Computed values

indium gallium zinc oxide (space group P2/m), Al(Zn) defect, Ga and Zn ordered in rows, charge +1 by DFT-r2SCAN -> Bader atomic charge at a single O site (distance to defect centre: 4.0 Å) -1.30 e